Simulation summary

* CaInO2Cl [C2/m], neutral O vacancy (next to 1 Ca and 3 In), 30-atom cell, μ_i = μ_i(pure element): r²SCAN defect formation enthalpy ΔH_f 4.4 eV
* Sb4STe5, neutral Sb vacancy (next to 2 S and 4 Te) in a sheet, 40-atom cell, from the pure elements: PBEsol defect formation enthalpy ΔH_f 1.6 eV
* TaPd6Te (tantalum palladium telluride) [P4/mmm], neutral Pd on the Te site, 32-atom cell, μ_i = μ_i(pure element): r²SCAN defect formation enthalpy ΔH_f 0.2 eV
* Ga6AlN7 (gallium aluminum nitride) [Cm], neutral N vacancy (site 3 of 7), 28-atom cell, μ_i = μ_i(pure element): HSE06 (remark: doubtful: it includes the strain energy of another functional's geometry) defect formation enthalpy ΔH_f 4.6 eV
* Sr6PtBi2 intermetallic [P-62m], neutral Sr vacancy (11-fold site), 27-atom cell, μ_i = μ_i(pure element): rMS-RPBEl (remark: doubtful: it includes the strain energy of another functional's geometry) defect formation enthalpy ΔH_f 0.9 eV
* K2MoO3S [C2/m], neutral S vacancy, 28-atom cell, μ_i = μ_i(pure element): r²SCAN defect formation enthalpy ΔH_f 3.3 eV
* FrZnAs (francium zinc arsenide) [P6_3/mmc], neutral As on the Zn site, 24-atom cell, μ_i = μ_i(pure element): r²SCAN defect formation enthalpy ΔH_f 1.2 eV
* CaPtPdGa2 intermetallic [P4/nmm], neutral Ga vacancy (5-fold site), 30-atom cell, μ_i = μ_i(pure element): PET-OMat-S (machine-learned potential) (remark: doubtful: it relaxed to a cell whose proportions differ from the given one's by over 8%) defect formation enthalpy ΔH_f 1.7 eV